DFT results

According to transition-state theory on r2SCAN+rVV10, the reaction Ru(tmm)(CO)3 → Ru(tmm)(CO)2* + CO (Ru(tmm)(CO)3 = tricarbonyl(trimethylenemethane)ruthenium) at a full inhibitor layer of butanethiol (bound by BuSH + OH* → C4H9S* + H2O; 5.2 per nm²) on amorphous InGaZnO4 with 6.9 OH per nm² (1.16 nm² cell, gas at 10 Pa) (remark: not checked against measurements; from a constrained structure, not a true saddle; one patch of a glass that a learned potential made; the final products' energy is unknown; the slab has a lower form; with estimated vibrations) has a log10 of the net rate per site in s⁻¹ at 150 °C, for this reaction in the absence of competing ones of -65.3, a log10 of the net rate per site in s⁻¹ at 250 °C, for this reaction in the absence of competing ones of -52.9 and a log10 of the net rate per site in s⁻¹ at 350 °C, for this reaction in the absence of competing ones of -44.5. At the transition-state theory on rev-vdW-DF2//r2SCAN+rVV10 level, the reaction NH2* + EtOH → OEt* + NH3 (EtOH = ethanol) on amorphous Si3N4 with 4.3 NH2 and 4.3 NH per nm² (1.16 nm² cell, gas at 10 Pa) (remark: this method missed its lab check on sticking probabilities; its edge-sharing tetrahedra may be unusually reactive; one patch of a glass that a learned potential made; the slab has a lower form; with estimated vibrations) shows a log10 of the net rate per site in s⁻¹ at 150 °C, for this reaction in the absence of competing ones of -10.6, a log10 of the net rate per site in s⁻¹ at 250 °C, for this reaction in the absence of competing ones of -8.8, a log10 of the net rate per site in s⁻¹ at 350 °C, for this reaction in the absence of competing ones of -7.6 and a log10 of the net rate per site in s⁻¹ at 450 °C, for this reaction in the absence of competing ones of -6.8. At the transition-state theory on r2SCAN+rVV10 level, the reaction Ru(tmm)(CO)3 → Ru(tmm)(CO)2* + CO* (Ru(tmm)(CO)3 = tricarbonyl(trimethylenemethane)ruthenium) at a full inhibitor layer of butanethiol (bound by BuSH → C4H9S* + ½ H2; 5.6 per nm²) on bare TiN(100) surface (1.78 nm² cell, gas at 10 Pa) (remark: not checked against measurements; from a constrained structure, not a true saddle; its electronic state is in doubt; the final products' energy is unknown; the inhibitors move aside, over an unknown barrier; the reference layer relaxed to a lower form; with estimated vibrations) shows a log10 of the net rate per site in s⁻¹ at 150 °C, for this reaction in the absence of competing ones of -68.3, a log10 of the net rate per site in s⁻¹ at 250 °C, for this reaction in the absence of competing ones of -55.7 and a log10 of the net rate per site in s⁻¹ at 350 °C, for this reaction in the absence of competing ones of -47.1. At the transition-state theory on optB88-vdW//r2SCAN+rVV10 level, the reaction [C4H7O2]* + HfCl4 → Cl* + [C4H7O2]HfCl3 at a full inhibitor layer of butanoic acid (bound by nPrCOOH + OH* → C4H7O2* + H2O; 3.4 per nm²) on a-SiO₂ with a surface OH coverage of 4.1 per nm² (1.45 nm² cell, gas at 10 Pa) (remark: not checked against measurements; an unconfirmed saddle; one patch of a glass that a learned potential made; the separated products may be too high; the slab has a lower form; with estimated vibrations) shows a log10 of the net rate per site in s⁻¹ at 150 °C, for this reaction in the absence of competing ones of -5.3, a log10 of the net rate per site in s⁻¹ at 250 °C, for this reaction in the absence of competing ones of -2.1 and a log10 of the net rate per site in s⁻¹ at 350 °C, for this reaction in the absence of competing ones of 0.0. According to transition-state theory on r2SCAN+rVV10, the reaction Hf(NMe2)4 → Hf(NMe2)3* + NMe2* (Hf(NMe2)4 = tetrakis(dimethylamido)hafnium) at a full inhibitor layer of 3-hexyne (bound by hexyne → C6H9* + H*; 2.6 per nm²) on bare C54-TiSi2(001) (1.57 nm² cell, gas at 10 Pa) (remark: not checked against measurements; the product can fall back, so it assumes a further step that takes 1 s; the slab has a lower form; with estimated vibrations) has a log10 of the net rate per site in s⁻¹ at 150 °C, for this reaction in the absence of competing ones of -37.9, a log10 of the net rate per site in s⁻¹ at 250 °C, for this reaction in the absence of competing ones of -34.3 and a log10 of the net rate per site in s⁻¹ at 350 °C, for this reaction in the absence of competing ones of -31.8. According to transition-state theory on r2SCAN+rVV10, the reaction RuO4 → RuO3* + O* at a full inhibitor layer of 3-hexyne (bound by hexyne → C6H9* + ½ H2; 3.2 per nm²), less one molecule per cell, on bare Ru(0001) (1.57 nm² cell, gas at 10 Pa) (remark: not checked against measurements; from a constrained structure, not a true saddle; other bonds change too; with estimated vibrations) has a log10 of the net rate per site in s⁻¹ at 150 °C, for this reaction in the absence of competing ones of 4.3, a log10 of the net rate per site in s⁻¹ at 250 °C, for this reaction in the absence of competing ones of 4.3 and a log10 of the net rate per site in s⁻¹ at 350 °C, for this reaction in the absence of competing ones of 4.2. According to transition-state theory on rev-vdW-DF2//r2SCAN+rVV10, the reaction Mo(NMe2)4 → Mo(NMe2)3* + NMe2* (Mo(NMe2)4 = tetrakis(dimethylamido)molybdenum) at a full inhibitor layer of bis(dimethylamino)dimethylsilane (bound by SiMe2(NMe2)2 → SiC6H17N2* + ½ H2; 2.0 per nm²) on bare Mo(110) (1.54 nm² cell, gas at 10 Pa) (remark: not checked against measurements; a product has no bond to the surface, and might desorb; an unconfirmed saddle; its electronic state is in doubt; the inhibitors move aside, over an unknown barrier; the product can fall back, so it assumes a further step that takes 1 s; with estimated vibrations) has a log10 of the net rate per site in s⁻¹ at 150 °C, for this reaction in the absence of competing ones of -26.4, a log10 of the net rate per site in s⁻¹ at 250 °C, for this reaction in the absence of competing ones of -24.4 and a log10 of the net rate per site in s⁻¹ at 350 °C, for this reaction in the absence of competing ones of -23.3. At the transition-state theory on rev-vdW-DF2//r2SCAN+rVV10 level, the reaction B2H6 → B2H5* + H* on Si0.5Ge0.5(100)-(2×1), with one Cl on each dimer atom (1.22 nm² cell, gas at 10 Pa) (remark: this method missed its lab check on sticking probabilities; a lower path may exist; one random arrangement of the alloy; the product can fall back, so it assumes a further step that takes 1 s; with estimated vibrations) shows a log10 of the net rate per site in s⁻¹ at 150 °C, for this reaction in the absence of competing ones of -19.6, a log10 of the net rate per site in s⁻¹ at 250 °C, for this reaction in the absence of competing ones of -18.2, a log10 of the net rate per site in s⁻¹ at 350 °C, for this reaction in the absence of competing ones of -17.2 and a log10 of the net rate per site in s⁻¹ at 450 °C, for this reaction in the absence of competing ones of -16.5.